Computed values

AlH3F(ads) → AlH2F(ads) + H(ads) on RuAl(110) with mixed Al/Ru termination
functional: optB88-vdW//rev-vdW-DF2
remark: the same calculation in rev-vdW-DF2 missed its lab check; the barrier may be too low, as DFT didn't follow the whole path
E_TS − E_IS, with the adsorbed reactant as initial state: 0.08 eV

CH3CH2OH* dissociation to CH3CH2O* + H* on CO/Mo(110) with 10.7 CO species/nm², slab area 1.12 × 10⁻¹⁴ cm² per cell
functional: rev-vdW-DF2
remark: this method missed its lab check on clean surfaces' barriers
E_TS − E_IS, with the adsorbed reactant as initial state: 0.47 eV
E_a,rev (from separately adsorbed products): 1.50 eV
transition-state energy relative to that on the clean surface, both referenced to the gas phase: 0.67 eV